First-principles data

Calculations on the β-Mo<sub>2</sub>N(001) surface reaction NH<sub>3</sub>(ad) + I(ad) → NH<sub>2</sub>(ad) + HI(ad) (Mo/N termination) with r2SCAN+rVV10//rev-vdW-DF2 (remark: the same calculation in rev-vdW-DF2 missed its lab check; the program warned about an electronic state) yield an E<sub>a</sub> relative to separately adsorbed reactants of 2.54 eV.
With r2SCAN+rVV10//rev-vdW-DF2, we obtain for IrF(ad) + H(ad) → Ir(ad) + HF(ad) on Ir(111) (remark: the same calculation in rev-vdW-DF2 missed its lab check; the saddle is only one stage's, and another may be higher; DFT didn't follow the whole path) an E<sub>a</sub> relative to separately adsorbed reactants of 1.71 eV.
Calculations on the reaction RhCp(CO)2* + O* → RhCp(CO)* + CO2* on Rh(111) precovered with 10.2 O per nm² (supercell area of 1.57 nm²) with RPBE//rev-vdW-DF2 yield an E<sub>a</sub> relative to separately adsorbed reactants of 1.26 eV.
Calculations on the elementary step cyclo[C(CCH)CHCH(O)CHCH]* + O* -> cyclo[C(CC)CHCH(O)CHCH]* + OH* on the Ru(10-11) surface with r2SCAN+rVV10//rev-vdW-DF2 (remark: the same calculation in rev-vdW-DF2 missed its lab check) yield an E<sub>a</sub> relative to separately adsorbed reactants of 1.76 eV.
Calculations on the AlH(CH<sub>3</sub>)<sub>2</sub>Cl + Ti(CH<sub>3</sub>)Cl<sub>2</sub> → Ti(CH<sub>3</sub>)<sub>2</sub>Cl<sub>2</sub> + AlH(CH<sub>3</sub>)Cl reaction with all species adsorbed on Al-terminated Al<sub>3</sub>Ti(110) with RPBE//rev-vdW-DF2 yield an E<sub>a</sub> relative to separately adsorbed reactants of 0.74 eV.
Calculations on the reaction TiCl<sub>4</sub>* + SiH<sub>3</sub>* → TiCl<sub>3</sub>* + SiH<sub>3</sub>Cl* on the Si-terminated C54-TiSi<sub>2</sub>(111) surface with RPBE//rev-vdW-DF2 (remark: further bonds break past the saddle) yield an E<sub>a</sub> relative to separately adsorbed reactants of 0.30 eV.
Calculations on CuCl(ad) + B(ad) → Cu(ad) + BCl(ad) on Cu(111) with rev-vdW-DF2 (remark: this method missed its lab check; the saddle is only one stage's, and another may be higher; a lower minimum lies just before the saddle; DFT didn't follow the whole path; the top lies below the separated reactants or products) yield an E<sub>a</sub> relative to separately adsorbed reactants of -0.24 eV.
Calculations on the reaction HBr* + O* → OH* + Br* on Mo(111) with RPBE//rev-vdW-DF2 yield an E<sub>a</sub> relative to separately adsorbed reactants of 0.04 eV.
With RPBE//rev-vdW-DF2, we obtain for the reaction Al(CH3)2* + Ti(CH3)Cl3* → Al(CH3)2Cl* + Ti(CH3)Cl2* on Al-terminated γ-TiAl(110) (remark: may include the slab's own magnetism; only an estimate, as no saddle converged) an E<sub>a</sub> relative to separately adsorbed reactants of 0.45 eV.
With rev-vdW-DF2, we obtain for the reaction AlCl2* + CuCl* → AlCl3* + Cu* on Al-terminated θ-CuAl2(001) (remark: this method missed its lab check) an E<sub>a</sub> relative to separately adsorbed reactants of 0.37 eV.
With rev-vdW-DF2, we obtain for the surface reaction Ti(NH)I<sub>2</sub>(ads) + H(ads) → Ti(NH)I(ads) + HI(ads) on N/Ti-terminated TiN(100) (remark: this method missed its lab check; only an estimate, as no saddle converged; the top lies below the separated reactants or products) an E<sub>a</sub> relative to separately adsorbed reactants of 2.00 eV.
Calculations on WBr(ad) + H(ad) → W(ad) + HBr(ad) on W(110) with optB88-vdW//rev-vdW-DF2 (remark: the same calculation in rev-vdW-DF2 missed its lab check; a lower minimum lies just before the saddle) yield an E<sub>a</sub> relative to separately adsorbed reactants of 2.56 eV.